First-principles data

Task: estimate the r2SCAN result for Cd substituting for Al in Sc2Co3Al (R-3m) (1 in 4) (remark: doubtful: the cells may be in different spin or electronic states, so their differences needn't come from the stated change).
Answer: DOS near EF (about ±0.4 eV) 0.757 states/eV per atom

Q: What does r2SCAN give for a Ga_Au center (next to 3 In and 6 Lu) in LuAuIn (P31m) (substitution level 1/9)?
A: The DOS near EF (about ±0.4 eV) is 0.340 states/eV per atom.

Q: What does rVV10 give for NbSn2S6 (C2/m)?
A: The DOS near EF (about ±0.4 eV) is 0.313 states/eV per atom.

Task: estimate the r2SCAN result for a neutral Ni-on-P antisite in MnNi5P (P4/mmm) (28-atom cell).
Answer: DOS near EF (about ±0.4 eV) 0.748 states/eV per atom, near-EF spin polarization -23.43 %, net spin magnetisation per cell 21.42 μ_B and maximum local spin moment 3.703 μ_B

Q: What does mBEEF give for BaPd₂PAs (I4/mmm)?
A: The DOS near EF (about ±0.4 eV) is 0.369 states/eV per atom.

Q: What does PBEsol give for NiPd3Ge4 (Cc)?
A: The DOS near EF (about ±0.4 eV) is 0.297 states/eV per atom and the NiGe–PdGe mixing energy (Pnma endmembers as reference) is 23.54 meV atom⁻¹.

Q: What does BEEF-vdW give for Sc₅SeS₄ (R3̄m)?
A: The DOS near EF (about ±0.4 eV) is 0.591 states/eV per atom.

Q: What does LDA give for a V_Ti⁰ center (11-fold site) in Ti₂Al (P6₃/mmc) (36-atom supercell)?
A: The DOS near EF (about ±0.4 eV) is 1.176 states/eV per atom.

Task: estimate the HSE06 result for a Co_Cr center in Sc₂CrC₂ (C2/m) (substitution level 1/6).
Answer: DOS near EF (about ±0.4 eV) 0.399 states/eV per atom

Q: What does r2SCAN+SOC give for a V_Ga⁰ center in In₉Ga₂Sn (Pmmm) (24-atom supercell)?
A: The DOS near EF (about ±0.4 eV) is 0.433 states/eV per atom.

Q: What does r2SCAN give for a V_Ga⁰ center (next to 6 Ga, 1 In and 3 Zn) in Zn₆InGa₈ (R3̄) (30-atom supercell)?
A: The DOS near EF (about ±0.4 eV) is 0.317 states/eV per atom.

Q: What does HISS give for a V_Ga⁰ center (site 1 of 3) in Sr₂ZnGa₄Al₃ (P4̄m2) (30-atom supercell)?
A: The DOS near EF (about ±0.4 eV) is 0.230 states/eV per atom.

Task: estimate the rMS-RPBEl result for a C_N center in Np₂NSb (R3̄m) (25% C-doped).
Answer: DOS near EF (about ±0.4 eV) 2.288 states/eV per atom, near-EF spin polarization 72.99 %, net spin magnetisation per cell 29.25 μ_B and maximum local spin moment 3.545 μ_B

Task: estimate the HSE06 result for an Y_V center in VPt₃ (Pm3̄m) (substitution level 1/8).
Answer: DOS near EF (about ±0.4 eV) 0.452 states/eV per atom, near-EF spin polarization 34.18 % and maximum local spin moment 1.947 μ_B

Q: What does PBEsol give for As substituting for Ge (site 1 of 7) in Ge7Si6C3 (R3m) (14.3% As)?
A: The DOS near EF (about ±0.4 eV) is 0.182 states/eV per atom.

Task: estimate the optB88-vdW result for BaZn₃Al₄ (P4/mmm).
Answer: DOS near EF (about ±0.4 eV) 0.344 states/eV per atom

Task: estimate the optB88-vdW result for an I_Mo⁰ center in Mo₃Se₃I (R3̄) (28-atom supercell).
Answer: DOS near EF (about ±0.4 eV) 0.415 states/eV per atom

Task: estimate the r2SCAN+SOC result for Ti₃W₅ (C2/m).
Answer: DOS near EF (about ±0.4 eV) 0.916 states/eV per atom

Task: estimate the BEEF-vdW result for SrPt₃P (C2/m).
Answer: DOS near EF (about ±0.4 eV) 0.401 states/eV per atom

Q: What does HSEsol give for Nb3Ir (Pm-3n)?
A: The DOS near EF (about ±0.4 eV) is 0.465 states/eV per atom.

Q: What does r2SCAN give for a Bi_Sn center in GeSi₃C₃Sn (Pm) (substitution level 1/4)?
A: The DOS near EF (about ±0.4 eV) is 0.069 states/eV per atom.

Q: What does PBEsol give for CaZrFe4Si4 (P4/mmm)?
A: The DOS near EF (about ±0.4 eV) is 0.971 states/eV per atom.

Task: estimate the LDA result for Bi substituting for Te (next to 1 Ti and 2 Zr) in ZrTiTe4 (P2/m) (1 in 16).
Answer: DOS near EF (about ±0.4 eV) 0.476 states/eV per atom

Task: estimate the PBEsol result for a S_F center (6-fold site) in Cs₂RbTiF₆ (I4/m) (substitution level 1/18).
Answer: DOS near EF (about ±0.4 eV) 0.460 states/eV per atom, near-EF spin polarization 73.83 %, net spin magnetisation per cell 2 μ_B and maximum local spin moment 0.660 μ_B

Task: estimate the SOGGA result for a V_Cu⁰ center (12-fold site) in Ag₇Cu₃ (R3̄m) (40-atom supercell).
Answer: DOS near EF (about ±0.4 eV) 0.288 states/eV per atom

Task: estimate the HISS result for VMoPt₁₄ (P4/mmm).
Answer: DOS near EF (about ±0.4 eV) 0.519 states/eV per atom, near-EF spin polarization -21.06 % and maximum local spin moment 2.026 μ_B

Q: What does r2SCAN give for a Ge_Co center (next to 3 B) in Co₂₃B₆ (Fm3̄m) (substitution level 1/23)?
A: The DOS near EF (about ±0.4 eV) is 0.848 states/eV per atom, the near-EF spin polarization is -61.73 %, the net spin magnetisation per cell is 33.47 μ_B and the maximum local spin moment is 2.288 μ_B.

Task: estimate the r2SCAN result for a V_Ba⁰ center (site 2 of 2) in Ba₃ScBi₂O₉ (P3̄m1) (30-atom supercell).
Answer: DOS near EF (about ±0.4 eV) 0.132 states/eV per atom

Task: estimate the r2SCAN result for a Nb_Zr center (13-fold site) in Zr₃Ge (I4̄) (8.33% Nb-doped).
Answer: DOS near EF (about ±0.4 eV) 0.871 states/eV per atom

Q: What does LDA give for Sc₃HfAl₈ (P3m1)?
A: The DOS near EF (about ±0.4 eV) is 0.545 states/eV per atom.

Q: What does r2SCAN give for SrPd2Bi (R-3m) (remark: doubtful)?
A: The DOS near EF (about ±0.4 eV) is 0.436 states/eV per atom.

Q: What does r2SCAN give for a Sc_Ba⁰ center in BaScB₂O₆ (R3̄) (40-atom supercell)?
A: The DOS near EF (about ±0.4 eV) is 0.505 states/eV per atom.